First-principles data

Task: estimate the PET-MAD-S 1.6+D3(BJ) (machine-learned potential) result for CuGa2AsS2 (I-4m2).
Answer: VRH shear modulus G 35.81 GPa, modulus of elasticity (Hill average) 92.60 GPa, elastic stiffness coefficient c11 134.5 GPa, elastic stiffness coefficient c12 31.42 GPa, elastic stiffness coefficient c13 59.33 GPa and elastic stiffness coefficient c33 102.3 GPa

Task: estimate the HSE06+D3 result for Bi4Sb2S3 (#164) (+0.75% biaxial strain in the (0001) plane).
Answer: lattice parameter a 4.240 Å, lattice constant c 16.60 Å, calculated density 7.555 g/cm^3, mean nearest-neighbour distance 2.890 Å, minimum first-shell coordination distance d_min of S 2.745 Å and distance from sulfur to the furthest atom in its first coordination sphere 3.011 Å